{"formula": "In5GaSe6", "case": "nanosheet", "xc": "r2SCAN+rVV10", "calculated E_gap [eV]": 2.00}
{"formula": "thortveitite-type magnesium pyroarsenate", "case": "-2% axial strain in the [100] direction", "xc": "PET-OMat-S (machine-learned potential)", "strain-induced change in total energy [meV/atom]": 1.434, "uniaxial stress (tension positive) [GPa]": -1.830}
{"formula": "Zn3Ge2", "sg": "P4/mbm", "case": "pressure: 12 GPa", "xc": "DFT-LDA", "electronic DOS in a window of about ±0.2 eV centered on the Fermi energy [states/eV per atom]": 0.333}
{"formula": "cobalt aluminide", "sg": "P2_13", "case": "(111) biaxial strain, ε = +4.5%", "xc": "DFT (PBE)", "calculated E_gap [eV]": 0.00, "experiment": "unstrained CoAl (Pm-3m): band gap = 0 eV (metallic, no gap)"}